First-principles data

[PET-OMAD-S (machine-learned potential)] Y5N (R-3m), -1.5% uniaxial strain along [1-100]: E_strain = 1.671 meV per atom, uniaxial stress (tension positive) = -1.404 GPa
[PET-MAD-S 1.6 (machine-learned potential)] tetragonal Pd5PbAs (P4/mmm), -0.8% isotropic strain within the (001) plane: E_strain = 1.291 meV per atom, average in-plane stress (tensile positive) = -1.583 GPa
[GGA-PBEsol] cubic Ba2AlNbO6 (barium aluminum niobate) (Fm-3m), +2% isotropic strain within the (111) plane: E_strain = 11.04 meV per atom, average in-plane stress (tensile positive) = 7.189 GPa
[r²SCAN] tetragonal ordered InSb0.5As0.5 (P-4m2), under uniaxial strain of -1% in the [110] direction: E_strain = 0.334 meV per atom, uniaxial stress (tension positive) = -0.376 GPa
[CHGNet 0.3.0 (machine-learned potential)] hexagonal Ta4SnC2As (P-6m2), +2.4% isotropic strain within the (0001) plane: E_strain = 3.682 meV per atom, average in-plane stress (tensile positive) = 1.725 GPa
[EAM (force field)] Co2Pt5Ni3 (C2/m), +1.6% biaxial strain in the (001) plane, other dimensions held: E_strain = 9.595 meV per atom, average in-plane stress (tensile positive) = 7.354 GPa
[MACE-MPA-0 (machine-learned potential)] monoclinic Au3Cu7 (C2/m), under uniaxial strain of +2.4% in the [100] direction: E_strain = 2.404 meV per atom, uniaxial stress (tension positive) = 2.215 GPa
[PET-OMAD-S (machine-learned potential)] Pt2Ni3Al5 (C2/m), +1.5% biaxial strain in the (001) plane: E_strain = 5.047 meV per atom, average in-plane stress (tensile positive) = 4.037 GPa
[PET-OMat-S (machine-learned potential)] NbV2P (Cmcm), -3% biaxial strain in the (001) plane: E_strain = 28.45 meV per atom, average in-plane stress (tensile positive) = -11.41 GPa
[GGA-PBEsol] RbCdInI4Br2 (C2), -0.75% biaxial strain in the (001) plane: E_strain = 0.368 meV per atom, average in-plane stress (tensile positive) = -0.175 GPa
[SevenNet-0 (machine-learned potential)] tetragonal MgScAlTe4 (I-4), under uniaxial strain of -0.5% in the [110] direction: E_strain = 0.093 meV per atom, uniaxial stress (tension positive) = -0.174 GPa
[GGA-PBEsol] orthorhombic ordered In0.6Al0.4Sb0.4As0.6 (Imm2), +3% isotropic strain within the (010) plane: E_strain = 16.16 meV per atom, average in-plane stress (tensile positive) = 2.983 GPa
[EAM (force field)] monoclinic Co2Pt2Ni3 (C2/m), uniaxial ε_[010] = +2.4%, ε⊥ = 0: E_strain = 4.966 meV per atom, uniaxial stress (tension positive) = 5.531 GPa
[PET-OMat-S (machine-learned potential)] rhombohedral MgCN2 (magnesium cyanamide) (R-3m), uniaxial ε_[0001] = -3%, ε⊥ = 0: E_strain = 11.43 meV per atom, uniaxial stress (tension positive) = -11.03 GPa
[MACE-MPA-0 (machine-learned potential)] β-Li3TaO4 (C2/c), -3% uniaxial strain along [100], other dimensions held: E_strain = 4.274 meV per atom, uniaxial stress (tension positive) = -4.977 GPa
[SOGGA] tetragonal ordered Ta0.625Nb0.375 (P4/mmm), +0.75% isotropic strain within the (001) plane (remark: doubtful): E_strain = 1.272 meV per atom